Crystal  Symmetry  Case  Functional  Remark  Result
glassy InGaZnO4  -  O atom (bonded to 3 Ga; 3.35 Å from the defect) at interstitial H (charge -1; as H on metal; nearest metals In at 1.8 Å, Zn at 2.0 Å, Ga at 2.9 Å, Ga at 3.0 Å and Ga at 3.2 Å)  r2SCAN  not checked against measurements; a learned potential made the glass; usually not the lowest form at this charge; includes a lasting rearrangement of the glass; without the cell's charged background, about 0.2 eV higher per unit of positive charge; with the core hole its sign may differ  initial-state O 1s binding-energy shift (relative to its element's mean in the defect-free film) 0.26 eV; initial-state O 1s binding-energy shift (relative to the same atom without the defect) -0.04 eV
clean cobalt (0001) surface  -  reaction MoCl4* → MoCl3* + Cl* (further dissociation; following MoCl5 → MoCl4* + Cl*; the grafted Mo is bonded to seven Co of the surface), surface supercell of 0.84 nm²  transition-state theory on RPBE//r2SCAN+rVV10  not checked against measurements  log10 of the rate constant of crossing the barrier in s⁻¹ (100 °C) 11.2; log10 of the rate constant of crossing the barrier in s⁻¹ (200 °C) 11.6; log10 of the rate constant of crossing the barrier in s⁻¹ (300 °C) 11.8; log10 of the rate constant of crossing the barrier in s⁻¹ (400 °C) 12.0
Hf  #194  shear displacement of 1/3[-12-10] across the (10-10) slip plane, 2% biaxial tensile strain in the plane  LDA on r2SCAN geometries  not checked against measurements  unstable stacking fault energy (relaxed only along the normal) 426 mJ/m²
freestanding (11-20)-oriented film of wurtzite ZnO (P63mc, 10 cation layers thick)  -  1 H2O adsorbed on each surface per 29 Å² cell  r2SCAN on r2SCAN+rVV10 geometries  the same calculation in r2SCAN+rVV10 missed its lab check  surface energy (mean of both faces, relative to the crystal and free H2O at 0 K) 0.45 J/m²; energy change from the bare film (per H2O taken up, negative if favorable) -1.292 eV
bond scission in a free Ag(N2) molecule yielding Ag and N2  -  -  r2SCAN-D4//ωB97X-D3(BJ)  not checked against measurements  bond dissociation energy at 0 K 0.02 eV
Ge  #227  cleavage fracture along a (111) sheet of H_i defects, Γ_H = 7.16 nm⁻² (1 per primitive 2D cell), cell charge q = 0, cleaved between atomic planes spaced by 2.46 Å  PBEsol on rescaled r2SCAN geometries  not checked against measurements; the guests' form in the crystal is probably only metastable  change in the rigid work of separation per H atom (from the pure crystal's) -1.52 eV; peak traction (in rigid separation, estimated at r2SCAN's peak opening) 6.69 GPa; relative change in the peak traction (from the pure crystal's, estimated at r2SCAN's peak opening) -57.2 %
Si-N bond breaking by HF + H3O⁺ (aqueous, SiO_xN_y cluster model Si(NHSiH3)(OSiH3)(OH)-NHSiH3)  -  3 additional explicit water molecules, 1 M preassociated etchant, associative pathway  PBE0-D3(BJ)/SMD//B3LYP-D4  this method missed its lab check  Gibbs energy of the product complex relative to the separated reactants (25 °C) -61.4 kJ/mol
one Ta atom on free-standing pristine monolayer 1H-TaS2  -  at the transition state for passing through  rev-vdW-DF2  -  deformation energy of the sheet 6.42 eV